DFT results

crystal, symmetry, method, unscreened plasma frequency [eV], rms electron group velocity at EF [×10⁵ m/s], bulk resistivity × electron mean free path [×10⁻¹⁶ Ω m²], minimum plasma frequency [eV], highest plasma frequency ωp in any direction [eV], ρλ along the most favorable axis [×10⁻¹⁶ Ω m²]
PdAu4Zn, "C2/m, no. 12", DFT (r2SCAN), 6.85, 10.8, 11.7, 5.87, 8.04, 8.65